With r2SCAN+rVV10 with HSE06 band edges, we obtain for the Ta(110)/WSi2N4 monolayer contact (remark: this method failed a lab check: a barrier's change between two contacts, against spectra) an n-type Schottky barrier height of 1.259 eV and a p-type Schottky barrier height of 1.435 eV.
With r2SCAN+rVV10, we obtain for a hexagonal Nb2AlC(0001)/MoSi2-type TaNi2(001) junction an interfacial work of separation of 5.18 J/m^2, a shortest nearest-neighbour distance across the interface of 2.36 Å and a Φ(Nb2AlC) − Φ(TaNi2) of -0.39 eV.
Calculations on P63/mmc Cd(10-10) on Cmcm DyCl3(001) with r2SCAN+rVV10 (remark: this method failed a lab check: work of separation) yield an interfacial work of separation of 0.21 J/m^2.
Calculations on the 4H-SiC/a-Hf0.8Al0.2O1.16N0.5 interface with r2SCAN with hybrid band edges (remark: a learned potential made the glass; this method failed a lab check: barrier for electrons) yield a conduction band offset (CBO, Hf0.8Al0.2O1.16N0.5 relative to 4H-SiC) of 0.06 eV.